Q: What does HSE06 give for VPt3 (Pm-3m) (+1.5% uniaxial strain along [001])?
A: The calculated Eg is 0.00 eV.

Q: What does PET-OMat-S (machine-learned potential) give for KYS2 (P6_3/mmc)?
A: The mean κ_lat (T = 300 K) is 4.240 W m⁻¹ K⁻¹, the lattice thermal conductivity κ⊥ (normal to c) at 300 K is 5.369 W m⁻¹ K⁻¹, the phonon thermal conductivity along the c-axis at 300 K is 1.982 W m⁻¹ K⁻¹ and the isotropic average of the lattice thermal conductivity tensor at 300 K in the absence of isotopic disorder is 4.264 W m⁻¹ K⁻¹.

Q: What does GFN1-xTB (tight binding) give for Ti6O (P-31m) (-2% strain applied along the [11-20] axis) (remark: without LO-TO splitting)?
A: The top zone-centre optical mode is 317 cm-1.

Task: estimate the MACE-MPA-0 (machine-learned potential) result for PdNi2In (P4/mmm).
Answer: softest optical mode frequency at q = 0 (negative if unstable) 94.71 cm-1

Task: estimate the PET-OMat-S (machine-learned potential) result for TiNiSi4 (R-3m) (+1.5% strain applied along the [11-20] axis).
Answer: softest optical mode frequency at q = 0 (negative if unstable) 150.7 cm-1

Task: estimate the LDA result for La2B2O4SeS (Cm) (remark: doubtful).
Answer: me* 5.06 m_e

Q: What does DD-RSH-CAM give for titanite-type CaGe2O5 (C2/c)?
A: The calculated Eg is 6.52 eV.

Task: estimate the r²SCAN result for NbAl (P6_3/mmc).
Answer: average DOS within approximately ±0.2 eV of the Fermi level 0.579 states/eV per atom, average Fermi velocity 5.346 10⁵ m/s, Voigt–Reuss–Hill shear modulus 69.92 GPa, isotropic Young's modulus in the Voigt–Reuss–Hill (VRH) scheme 181.3 GPa, elastic stiffness constant C11 221.9 GPa and elastic stiffness constant C12 140.0 GPa

Q: What does TPSS give for SrMgInAl2 (Imm2)?
A: The average DOS within approximately ±0.2 eV of the Fermi level is 0.268 states/eV per atom.

Q: What does PBEsol give for ordered Sr0.5Ca0.5Se2 (P2/c)?
A: The average ε∞ is 8.918 and the long-wavelength refractive index n∞ averaged over polarisation directions is 2.986.

Task: estimate the SevenNet-0 (machine-learned potential) result for Ba2PtAgN (P4/mmm) (remark: without LO-TO splitting).
Answer: top zone-centre optical mode 1145 cm-1

Q: What does r²SCAN give for In2AlNAs2 (P3m1) (on the lattice of In2AlNSb2) (remark: without LO-TO splitting)?
A: The top zone-centre optical mode is 607 cm-1.